| Crystal | Space group | System | Functional | Remark | Defect formation energy relative to the lowest-energy H site at the Ti-rich limit where a native defect becomes spontaneous [eV] | Defect formation energy relative to the lowest-energy H site at the Si-rich limit where a native defect becomes spontaneous [eV] | Formation energy relative to the most stable H site, at the midpoint of the chemical potential range [eV] |
|---|---|---|---|---|---|---|---|
| orthorhombic TiSi2 | Fddd | V_Ti–H_i center, cell axes in order of increasing length a, b, c | DFT (PBEsol) | not checked against measurements | 3.92 | 0.39 | 2.15 |